Calculated properties

When NbVMoO8 (Cm) is calculated with DFT-r2SCAN, the reciprocal of the direction-averaged inverse hole effective mass is 2.208 m₀ and the Γ-point frequency of the computational cell's topmost phonon branch is 984.9 cm^-1.